Computed values

When H2CdO2 (Cm) (-1% uniaxial strain along [100]) is calculated with DFT (PBEsol), the mean ε_trans is 0.368 %.